DFT results

Task: estimate the RPBE ΔSCF on r2SCAN+rVV10 geometries result for a surface Mo atom (bonded to 10 Mo, and to O and Mo of the adsorbate; level with the adsorbate-free surface's top heavy atom) beside reacted MoOCl4 (split into ClMoO (on Mo) and 3 × Cl (on Mo)) on clean Mo(110) surface (coverage = 0.89/nm2) (remark: its lab check passed, but had no case like this; other products may be lower).
Answer: molybdenum 3d5/2 electron binding energy below the Fermi level after calibration against a single experimental peak 227.73 eV and binding energy offset of the molybdenum 3d5/2 photoemission peak from the substrate's own peak -0.16 eV

Q: What does r2SCAN ΔSCF on r2SCAN+rVV10 geometries give for a Mo atom (in Cl2HMoO; bonded to O, H and 2 Cl, and to Ge of the surface) of reacted MoO2Cl2 (split into Cl2HMoO (with H from the slab, on Ge) and O (on Si)) on Si0.5Ge0.5(100)-(2×1), with one H on each dimer atom (coverage 0.82 per nm²) (remark: its lab check passed, but had no case like this; one random arrangement of the alloy; its calibration, in a metal, may not carry over; other products may be lower; less sure, as electrons probably drifted into a level that the hole pulls down; less sure for a transition metal in a compound)?
A: The Mo 3d5/2 XPS binding energy referred to the vacuum level of the surface before adsorption and calibrated to a single measured peak is 235.26 eV.

Q: What does PBEsol ΔSCF on r2SCAN+rVV10 geometries give for a Mo atom (in C8H22MoN4; bonded to H and 4 N, and to 2 W of the surface) of reacted Mo(NMe2)4 (split into C8H22MoN4 (on W) and 2 × H (on W)) on clean W(110) surface (coverage = 0.88/nm2) (remark: its lab check passed, but had no case like this; its calibration, in a metal, may not carry over; other products may be lower; less sure for a transition metal in a compound)?
A: The molybdenum 3d5/2 electron binding energy below the Fermi level after calibration against a single experimental peak is 228.04 eV.

Task: estimate the RPBE ΔSCF on r2SCAN+rVV10 geometries result for a Mo atom (bonded to 5 Cl, and to N of the surface) of intact adsorbed MoCl5 on TiN(100) (clean surface) (coverage = 0.86/nm2) (remark: its lab check passed, but had no case like this; may be in another magnetic state; its calibration, in a metal, may not carry over; less sure for a transition metal in a compound).
Answer: molybdenum 3d5/2 electron binding energy below the Fermi level after calibration against a single experimental peak 228.27 eV

Q: What does PBEsol ΔSCF on r2SCAN+rVV10 geometries give for a Mo atom (in F4Mo; bonded to 4 F, and to 3 O of the surface) of the adsorbed product of the step O-H* + O-MoF5* → (O)2MoF4* + HF (earlier: MoF6 binds at O-H and loses F as HF) on hydroxylated α-Al<sub>2</sub>O<sub>3</sub>(0001) (15.3 bridging OH/nm²) (coverage = 0.73/nm2) (remark: its lab check passed, but had no case like this; its calibration, in a metal, may not carry over; the product may have lower forms; less sure, as electrons probably drifted into a level that the hole pulls down; functionals disagree widely; less sure for a transition metal in a compound)?
A: The Mo 3d5/2 XPS binding energy referred to the vacuum level of the surface before adsorption and calibrated to a single measured peak is 237.17 eV.

Q: What does r2SCAN ΔSCF give for a Mo atom (bonded to 1 O at 2.32 Å, 8 Mo at 2.57 to 3.19 Å and 1 Hf at 3.46 Å; in the electrode's outer plane) in a stack of monoclinic HfO2(010) between Mo(110) electrodes (remark: atoms' shifts narrowly missed their lab check; one small model of the interface)?
A: The Mo 3d5/2 CEBE (zero at E<sub>F</sub>, scale calibrated to one measured line) is 227.99 eV and the shift in Mo 3d binding energy from its average over the electrode's interior molybdenum atoms is -0.15 eV.

Q: What does r2SCAN ΔSCF on r2SCAN+rVV10 geometries give for a Mo atom (bonded to 6 F, and to Ir of the surface) of intact adsorbed MoF6 on clean Ir(111) surface (coverage = 0.98/nm2) (remark: its lab check passed, but had no case like this; partly dissociated, with a bond stretched by over 18%; its calibration, in a metal, may not carry over; less sure for a transition metal in a compound)?
A: The molybdenum 3d5/2 electron binding energy below the Fermi level after calibration against a single experimental peak is 230.88 eV.

Task: estimate the LAK ΔSCF on r2SCAN geometries result for a Mo atom (bonded to 10 Mo at 2.56 to 3.20 Å and 1 Al at 2.57 Å; in the electrode's outer plane) in a stack of amorphous Al2O3 between Mo(110) electrodes (remark: atoms' shifts narrowly missed their lab check; one small model of the interface; the stack has a lower, rebuilt form).
Answer: Mo 3d5/2 CEBE (zero at E<sub>F</sub>, scale calibrated to one measured line) 227.59 eV and shift in Mo 3d binding energy from its average over the electrode's interior molybdenum atoms -0.53 eV

Task: estimate the r2SCAN ΔSCF result for a Mo atom (bonded to 1 O at 2.31 Å, 10 Mo at 2.56 to 3.30 Å and 1 Si at 2.80 Å; 3.9 Å from the defect's centre; 0.3 Å outside the electrode's outer plane) at Cl on O's site (2.0 Å into the amorphous SiO2 from the electrode's outer plane) in a stack of amorphous SiO<sub>2</sub> film with Mo(110) top and bottom electrodes and 1.8 × 10¹⁴ cm⁻² of extra oxygen (remark: atoms' shifts narrowly missed their lab check; one small model of the interface; the stack has a lower, rebuilt form; includes a wider rearrangement of the stack; atoms move off their sites).
Answer: Mo 3d5/2 CEBE (zero at E<sub>F</sub>, scale calibrated to one measured line) 228.11 eV and shift in the molybdenum 3d binding energy from its average in the interior of the electrode in the structure without the defect 0.03 eV

Task: estimate the r2SCAN ΔSCF on r2SCAN+rVV10 geometries result for a Mo atom (in ClMoO2; bonded to 2 O and Cl, and to N of the surface) of the adsorbed product of the step N-H* + MoO2Cl2 → N-MoO2Cl* + HCl on NH<sub>2</sub>/H-terminated Si(100)-(2×1) (one of each per dimer, all NH<sub>2</sub> on the same side of the dimer row) (coverage = 0.85/nm2) (remark: its lab check passed, but had no case like this; its calibration, in a metal, may not carry over; the product may have lower forms; less sure, as electrons probably drifted into a level that the hole pulls down; functionals disagree widely; less sure for a transition metal in a compound).
Answer: Mo 3d5/2 XPS binding energy referred to the vacuum level of the surface before adsorption and calibrated to a single measured peak 235.61 eV

Q: What does r2SCAN ΔSCF on r2SCAN+rVV10 geometries give for a Mo atom (in HMoO3; bonded to 3 O, and to O of the surface) of the adsorbed product of the step O-MoO2Cl* + H2O → O-MoO2(OH)* + HCl (earlier: MoO2Cl2 binds at O-H and loses Cl as HCl) on amorphous InGaZnO<sub>4</sub> bearing 6.9 OH groups per square nanometer (coverage = 0.86/nm2) (remark: its lab check passed, but had no case like this; one small patch, and a learned potential made the glass; the surface is metastable, as it has a lower form; its calibration, in a metal, may not carry over; the product may have lower forms; less sure, as electrons probably drifted into a level that the hole pulls down; functionals disagree widely; less sure for a transition metal in a compound)?
A: The Mo 3d5/2 XPS binding energy referred to the vacuum level of the surface before adsorption and calibrated to a single measured peak is 237.32 eV.

Q: What does r2SCAN ΔSCF on r2SCAN+rVV10 geometries give for a Mo atom (in C8H25MoN4; bonded to 4 N, and to 2 O of the surface) of reacted Mo(NMe2)4 (turned into C8H25MoN4 (with H from the slab, on O)) on amorphous SiO2 with 4.1 OH per nm² (coverage 0.69 per nm²) (remark: its lab check passed, but had no case like this; one small patch, and a learned potential made the glass; the surface is metastable, as it has a lower form; its calibration, in a metal, may not carry over; other products may be lower; less sure for a transition metal in a compound)?
A: The Mo 3d5/2 XPS binding energy referred to the vacuum level of the surface before adsorption and calibrated to a single measured peak is 233.84 eV.